Er1 Li1 S2 (space group No. 186) by r2SCAN → mass density 4.93 g/cc, E_hull (compound itself excluded from the hull) 24 meV per atom
S2 Zr1 (space group No. 137) by optB86b-vdW → formation enthalpy -1.26 eV/atom [experimental value: S2 Zr1 (P-3m1): formation enthalpy = -135.3 kcal/mol (298 K)]
Mg2Ga5 (space group I4/mmm) by PBE → mass density 4.86 g/cc, E_hull (compound itself excluded from the hull) -15 meV per atom, atomisation energy per atom 2.42 eV/atom, density of states at the Fermi level 0.27 per eV per atom
LaOsAl4Si2 (space group P4/mmm) by PBE → formation enthalpy -0.49 eV/atom
Mn3 N2 (space group No. 194) by r2SCAN → magnetic moment per atom 0.00 μ_B/atom
Be1 O5 Sm2 Sr1 (space group No. 17) by HSE06 (remark: 4f levels left out) → calculated smallest direct band-gap energy Eg,dir 5.41 eV
Ba4 Cd1 Ir5 (space group No. 12) by r2SCAN → mass density 10.58 g/cc, atomisation energy per atom 4.71 eV/atom, density of states at the Fermi level 0.53 per eV per atom
Cd1 F6 Np1 (space group No. 225) by r2SCAN → mass density 4.56 g/cc, atomisation energy per atom 4.72 eV/atom